Calculated properties

wurtzite InAs [P63mc], Ta substituting for In, 1 in 18 by OFR2 (remark: doubtful: the moment doesn't fit the electron count, so bands are partly filled on this k-mesh) => net spin magnetization integrated over the cell 1.75 μ_B, maximum atom-resolved spin moment 0.974 μ_B
In2AlP2As [P3m1], Cd substituting for In (site 1 of 4), 1 in 16 by r2SCAN+D3(BJ) (remark: doubtful: the moment doesn't fit the electron count, so bands are partly filled on this k-mesh) => net spin magnetization integrated over the cell 0.556 μ_B, maximum atom-resolved spin moment 0.070 μ_B
cinnabar (mercuric sulfide) [P3_221], vanadium incorporated on the mercury sublattice, substituted fraction x = 1/12 by rVV10 => net spin magnetization integrated over the cell 2.926 μ_B, maximum atom-resolved spin moment 2.271 μ_B
Rb2CoSe2 [Ibam], neutral point defect Co(i), 30 atoms/cell by SOGGA11 (remark: not the ground state) => net spin magnetization integrated over the cell 19 μ_B, maximum atom-resolved spin moment 2.278 μ_B
ordered Cd0.25Zn0.75S0.75Se0.25 [Pma2], neutral point defect Va(Zn) (next to 2 S and 2 Se), 32 atoms/cell by DFT (PBEsol) (remark: doubtful: the moment doesn't fit the electron count, so bands are partly filled on this k-mesh) => net spin magnetization integrated over the cell 0.889 μ_B, maximum atom-resolved spin moment 0.137 μ_B
La3YO6 [R-3], Pb substituting for Y (site 1 of 2), 1 in 4 by r2SCAN+rVV10 => net spin magnetization integrated over the cell 1 μ_B, maximum atom-resolved spin moment 0.207 μ_B
ZrVO4 [P2/c], neutral point defect Cu(i), 24 atoms/cell by r2SCAN meta-GGA => net spin magnetization integrated over the cell 5 μ_B, maximum atom-resolved spin moment 1.369 μ_B
clinopyroxene magnesium metagermanate [C2/c], point defect P(O) (site 2 of 3), substituted fraction x = 1/24 by DFT-LDA => net spin magnetization integrated over the cell 1 μ_B, maximum atom-resolved spin moment 0.615 μ_B
ZnN6 [C2], C substituting for N (site 6 of 8), 8.33% C by PBEsol+SOC => net spin magnetization integrated over the cell 1 μ_B, maximum atom-resolved spin moment 0.433 μ_B, magnitude of the largest atomic orbital magnetic moment 0.001 μ_B
ZnMn2SnO6 [R3], point defect Se(O) (3-fold site), substituted fraction x = 1/24 by DFT (PBEsol) => net spin magnetization integrated over the cell 32 μ_B, maximum atom-resolved spin moment 3.671 μ_B
ordered ReS0.5Se1.5 [P-1], point defect P(Se) (site 2 of 3), substituted fraction x = 1/18 by PBEsol+SOC => net spin magnetization integrated over the cell 0.981 μ_B, maximum atom-resolved spin moment 0.234 μ_B, magnitude of the largest atomic orbital magnetic moment 0.004 μ_B
La2Te3MoO12 [Pnma], point defect Sb(Te) (6-fold site), substituted fraction x = 1/12 by AM05 => net spin magnetization integrated over the cell 1.001 μ_B
ZrFe4Au [F-43m] by HISS (remark: doubtful: the cells may be in different spin or electronic states, so their differences needn't come from the stated change) => net spin magnetization integrated over the cell 41.12 μ_B, maximum atom-resolved spin moment 3.037 μ_B
CaFeO2Cl [C2/m], neutral point defect Ca(Fe), 30 atoms/cell by GAM (remark: not the ground state) => net spin magnetization integrated over the cell 24 μ_B, maximum atom-resolved spin moment 3.969 μ_B
ordered Mg0.125Hg0.25Zn0.625S [P3m1], point defect Sb(Zn) (site 4 of 5), substituted fraction x = 1/15 by DFT-LDA (remark: doubtful: the moment doesn't fit the electron count, so bands are partly filled on this k-mesh) => net spin magnetization integrated over the cell 0.878 μ_B, maximum atom-resolved spin moment 0.210 μ_B
TiGeO4 [Cm], neutral H interstitial, 36-atom cell by r2SCAN meta-GGA => net spin magnetization integrated over the cell 1 μ_B, maximum atom-resolved spin moment 0.201 μ_B
ordered Mg0.25Zn0.75O [P2_1/m], point defect N(O) (next to 3 Mg and 3 Zn), substituted fraction x = 1/16 by r2SCAN meta-GGA => net spin magnetization integrated over the cell 1 μ_B, maximum atom-resolved spin moment 0.470 μ_B
SrCaGe [F-43m], point defect Na(Ca), substituted fraction x = 1/8 by r2SCAN meta-GGA (remark: doubtful) => net spin magnetization integrated over the cell 1 μ_B
rutile titania [P4_2/mnm], point defect Sr(Ti), substituted fraction x = 1/16 by DFT (PBEsol) (remark: doubtful: the moment doesn't fit the electron count, so bands are partly filled on this k-mesh) => net spin magnetization integrated over the cell 0.889 μ_B, maximum atom-resolved spin moment 0.472 μ_B
Hg3ZrSe2Cl6 [P21/c], Ga substituting for Hg (site 1 of 2), 16.7% Ga by r2SCAN+D3(BJ) => net spin magnetization integrated over the cell 1 μ_B, maximum atom-resolved spin moment 0.261 μ_B
Ba2HfS4 [P2_1/m], neutral point defect Hf(Ba) (6-fold site), 28 atoms/cell by DFT-LDA (remark: doubtful: the moment doesn't fit the electron count, so bands are partly filled on this k-mesh) => net spin magnetization integrated over the cell 1.296 μ_B, maximum atom-resolved spin moment 0.414 μ_B
GaAlNP [Pmn2_1], point defect Mn(Al), 12.5% Mn-doped by DFT (PBEsol) => net spin magnetization integrated over the cell 3.926 μ_B, maximum atom-resolved spin moment 2.877 μ_B
hexagonal gadolinium indate, point defect Ba(Gd) (site 2 of 2), substituted fraction x = 1/6 by DFT (PBEsol) => net spin magnetization integrated over the cell 34 μ_B, maximum atom-resolved spin moment 6.849 μ_B
CaBi2SnO6 [R3], point defect N(O) (4-fold site), substituted fraction x = 1/18 by DFT (PBEsol) => net spin magnetization integrated over the cell 1 μ_B, maximum atom-resolved spin moment 0.363 μ_B
La2ZnO4 [P-1], point defect As(O) (site 4 of 4), substituted fraction x = 1/16 by r2SCAN+D3(BJ) => net spin magnetization integrated over the cell 1 μ_B, maximum atom-resolved spin moment 0.373 μ_B
Y2CBr2 [R-3m], point defect As(C), substituted fraction x = 1/7 by HSE06+D3(BJ) (remark: doubtful) => net spin magnetization integrated over the cell 0.500 μ_B, maximum atom-resolved spin moment 0.028 μ_B
SrCaCr2O8 [I-4m2], neutral O vacancy (site 1 of 2), 36-atom cell by optPBE-vdW => net spin magnetization integrated over the cell 2 μ_B, maximum atom-resolved spin moment 0.839 μ_B
PdZnF6 [R-3], point defect Ga(Zn), substituted fraction x = 1/4 by DFT (PBEsol) => net spin magnetization integrated over the cell 0.926 μ_B, maximum atom-resolved spin moment 0.185 μ_B
wolframite-type nickel molybdate, point defect Bi(Ni), substituted fraction x = 1/4 by DFT (PBEsol) (remark: not the ground state) => net spin magnetization integrated over the cell 5 μ_B, maximum atom-resolved spin moment 1.416 μ_B
CaWO4 [C2/c], Zr substituting for Ca, 1 in 4 by DFT (PBEsol) (remark: doubtful: it relaxed to a cell whose proportions differ from the given one's by over 8%) => net spin magnetization integrated over the cell 1.109 μ_B, maximum atom-resolved spin moment 0.404 μ_B
cubic antiperovskite Na3TeH, point defect Sb(Te), substituted fraction x = 1/8 by r2SCAN meta-GGA => net spin magnetization integrated over the cell 1 μ_B
ScGa4AlN6 [P3m1], neutral point defect Va(N) (site 4 of 6), 36 atoms/cell by DFT-LDA => net spin magnetization integrated over the cell 1 μ_B, maximum atom-resolved spin moment 0.130 μ_B